DFT results

Compound	Space group	System	Functional	Remark	Substitution energy E_sub [eV]
S2 Se6 Ta1 W3	#6	Sb on the Se site (SbSe) (site 5 of 6), sublattice concentration 1/12	HSE06+D3(BJ)	-	2.3
Ag2IrF6	P-31m	Hg substituting for Ag, 1 in 6	DFT-LDA	doubtful: it includes the strain energy of another functional's geometry	-0.6
cubic Laves phase TiCo2	-	La on the Ti site (LaTi), sublattice concentration 1/8	SOGGA	-	1.7
beta-gallium monosulfide	#194	Si on the S site (SiS), sublattice concentration 1/16	r2SCAN+D3(BJ)	-	3.8